When monoclinic PtY<sub>2</sub>LuC (space group #12) is calculated with r²SCAN (remark: the magnetic order is undecided), the site magnetic moment (max.) is 0.05 μ_B, the saturation magnetisation μ_0M_s is 0.00 T and the modulus of the electron spin polarization P(E<sub>F</sub>) is 0.00 %.
We ran r²SCAN on the (130) face of orthorhombic Sc<sub>4</sub>SiS<sub>2</sub> (space group #63) and found that its surface energy γ is 0.95 J/m².
When monoclinic NbS<sub>2</sub>Br<sub>2</sub> (space group #12) is calculated with HSE06, the calculated VBM–CBM gap is 2.42 eV.
When the (112) face of orthorhombic VHfP (space group #62) is calculated with r²SCAN, the surface energy γ is 2.26 J/m².
When Co3Bi2S2 (space group I213) is calculated with r²SCAN+rVV10 (remark: with spin-orbit coupling), the energy relative to the most stable decomposition products is 149 meV per atom.
We ran r²SCAN on triclinic Al<sub>3</sub>NiSi<sub>2</sub>O<sub>10</sub> (space group #2) and found that its net spin moment is 0.00 μ_B/atom.
When trigonal Hf<sub>2</sub>Pb<sub>2</sub>Ge<sub>11</sub>O<sub>30</sub> (space group #162) is calculated with r²SCAN+rVV10, the V/N is 10.2 Å3/atom.
We ran HSEsol on Sr2TiGeO6 (space group Fm-3m) and found that its net spin moment is 0.00 μ_B/atom.
When ScZr3C3O (space group Amm2) (slab: large) is calculated with RPBE, the DFT-RPBE adsorption energy E<sub>ads</sub> of H is -0.28 eV.
When the (001) surface of VNi5 (space group P2/m) is calculated with RPBE (remark: on (001), next to Ni), the dissociative adsorption barrier of gas-phase CO<sub>2</sub> (RPBE) is 1.23 eV, the CO<sub>2</sub> dissociation TS energy (RPBE) is 1.23 eV and the E<sub>ads</sub>(dissociated CO<sub>2</sub>, adjacent fragments, RPBE) is 0.30 eV.
We ran PBEsol on monoclinic GaRu<sub>2</sub>Dy<sub>2</sub>Si<sub>3</sub> (space group #11) and found that its formation energy per atom is -0.84 eV/atom.
When the (010) face of monoclinic Cu<sub>2</sub>Pd<sub>6</sub>AsS (space group #3) is calculated with RPBE, the DFT-RPBE adsorption energy E<sub>ads</sub> of H is -0.23 eV.